hexagonal CuGdO2 [P63/mmc, No. 194] was studied in r²SCAN, where its ΔE to next VB (same spin) equals 0.00 eV.
Within r2SCAN+rVV10, KNa2YBr6 [R3] is found to have a shortest Y–Br distance of 2.80 Å, a shortest Na–Br distance of 2.87 Å and a shortest K–Br distance of 3.15 Å.
orthorhombic AgY3N [Imma, No. 74] was studied in r²SCAN, where its shortest Y–N distance equals 2.42 Å and its shortest Y–Ag distance equals 2.87 Å.
orthorhombic GaInBa2S5 [Cmc21, No. 36] was studied in r2SCAN+rVV10, where its shear modulus equals 19.7 GPa, its Young's modulus equals 52.1 GPa, its Poisson's ratio σ equals 0.32, its density equals 4.53 g/cm^3, its bulk modulus equals 48.0 GPa and its elastic anisotropy index Aᵁ equals 2.4.
monoclinic Zn2Rh4Sr3 [C2/m, No. 12] was studied in r²SCAN, where its C44 equals 35.7 GPa, its C55 equals 24.7 GPa, its C66 equals 22.2 GPa, its C15 equals -8.5 GPa, its C25 equals 14.7 GPa and its C35 equals 15.3 GPa.
Within r²SCAN, rhombohedral Zr8C5N3 [R-3m, No. 166] is found to have a shear modulus of 182 GPa, a Young's modulus of 436 GPa, a Poisson's ratio σ of 0.20, a density of 6.80 g/cm^3, a bulk modulus of 244 GPa and an elastic anisotropy index Aᵁ of 0.01.
Within r²SCAN, orthorhombic hafnium (Hf) [Cmcm, No. 63] is found to have a Hf 5d projected DOS at the Fermi level (states/eV per Hf atom) of 0.81.
Within r²SCAN, LaTaO4 [P21/c] is found to have a shortest Ta–O distance of 1.94 Å and a shortest La–O distance of 2.32 Å.
Within r2SCAN+rVV10 shifted to the HSE06 gap, rhombohedral NpBrClF [R3m, No. 160] is found to have a direct optical absorption onset E_onset at 1 μm⁻¹ of 3.54 eV, a calculated absorption onset relative to the band gap of 0.07 eV, a direct optical absorption onset E_onset at 10 μm⁻¹ of 3.58 eV, a coefficient of direct absorption for 589 nm light of 0.00 per μm and an ideal solar conversion efficiency of a 0.5 micron thick PV cell without phonon-assisted absorption of 1.1 %.
monoclinic BiSnLa4Se2 [P2/m, No. 10] was studied in r2SCAN+rVV10, where its Sn-site Vzz equals 1.11 ×10²¹ V/m², its EFG asymmetry parameter η at the Sn site equals 0.01, its Bi-site Vzz equals 5.28 ×10²¹ V/m², its EFG asymmetry parameter η at the Bi site equals 0.56, its abs(CQ) for Bi equals 53.8 MHz and its highest ν_NQR(Bi) equals 8.74 MHz.
Within r²SCAN, tetragonal CaHfAs2O8 [I-4m2, No. 119] is found to have an electron eff. mass (ab plane) of 0.46 m₀ and an electron effective mass me* along the c direction of 0.50 m₀.
orthorhombic In2Ti4Hf2C [Immm, No. 71] was studied in r²SCAN, where its intraband plasma frequency equals 2.08 eV, its root-mean-square Fermi velocity equals 2.21 ×10⁵ m/s, its resistivity–mean free path product (ρλ) equals 26.0 ×10⁻¹⁶ Ω m², its minimum unscreened plasma frequency equals 1.42 eV, its largest principal value of ωp equals 2.78 eV and its ρ × λ (best axis) equals 14.5 ×10⁻¹⁶ Ω m².